compound  space group  case  functional  remark  result
bare amorphous InGaZnO4  -  surface Zn atom (bonded to 3 O, and to Cl of the adsorbate; 2.7 Å below the adsorbate-free surface's top heavy atom) beside intact adsorbed BCl3, coverage 0.86 per nm²  r2SCAN+rVV10  one small patch, and a learned potential made the glass; partly dissociated, with a bond stretched by over 18%; at best metastable, as a reacted form is lower  minimum bond distance r_min(Zn–O) 1.91 Å; largest bond length d(Zn–O) 1.96 Å; bond length between surface Zn and adsorbate Cl 2.59 Å
hexagonal GaAs (gallium arsenide)  P6₃mc, No. 186  slip by 1/3[2-1-10] on (0001), on the shuffle plane  PBEsol on r2SCAN geometries  not checked against measurements  unstable SFE with both in-plane and out-of-plane relaxation 1065 mJ/m²
gas-phase reaction Si(CH3)3(OCH3) + Si(OH)(CH3)(OSiH3)2 → Si(CH3)(OSiH3)2(OSi(CH3)3) + CH3OH  -  second reactant: a molecular model of a silanol beside a methyl; surface modeled: a low-k organosilicate  ωB97X-D3(BJ)  -  entropy change from separated reactants to the transition state on the singlet potential energy surface at 298 K and 1 bar -221.2 J/(mol K); vibrational zero-point component of Δ‡H on the singlet PES referenced to the separated reactants 5.4 kJ/mol
GaN in the B4 (wurtzite) structure  -  (0001) film, biaxial in-plane strain of +3%  DFT-LDA  not checked against measurements  static dielectric constant perpendicular to c at fixed strain 10.75; c-axis static dielectric constant, strain-clamped 11.11
gas-phase dissociation AsH2Et → AsH2 + C2H5  -  -  PBE0-D3(BJ)//ωB97X-D3(BJ)  not checked against measurements  BDE(0 K) 2.50 eV
germanium dangling bond with three germanium neighbors after fluorine addition, close to the interface of SiO₂ with Ge(001)  -  d_int = 0.7 Å (in Ge, from interface #1)  r²SCAN  one site in one model; the site was built around H, so may be tight; a lower structure may be missing; not checked against measurements  binding energy E_b referenced to an isolated F atom, positive for a bound state, with the defect charge unchanged at 0 4.70 eV; E_bind (isolated F atom reference, E_F = E_VBM(Ge), > 0 if bound) 4.44 eV; BE relative to gas-phase atomic F (E_F = (E_C + E_V)/2 of Ge, positive = favorable binding) 4.31 eV; binding energy relative to an isolated F atom with the Fermi level at the Ge conduction band minimum (positive = bound) 4.18 eV
gaseous Mo(EtCp)(CO)2(NO)  -  name: dicarbonyl(ethylcyclopentadienyl)(nitrosyl)molybdenum  B2GP-PLYP-D3(BJ)//ωB97X-D3(BJ)  not checked against measurements  vertical electron affinity -0.22 eV
a-Si₃N₄ slab terminated by NH₂ (4.3 nm⁻²) and NH (4.3 nm⁻²)  -  reaction N-H* + SiMe2(nOct)(NMe2) → N-SiMe2(nOct)* + HNMe2 (SiMe2(nOct)(NMe2) = (dimethylamino)dimethyl(octyl)silane), simulation cell cross-section 2.33 nm²  optB88-vdW//r2SCAN+rVV10  r2SCAN+rVV10 missed its lab check on barriers; its edge-sharing tetrahedra may be unusually reactive; one patch of a glass that a learned potential made; the slab has a lower form  ΔE‡ (from the adsorbed state) 1.45 eV; TS energy relative to separated reactants 0.11 eV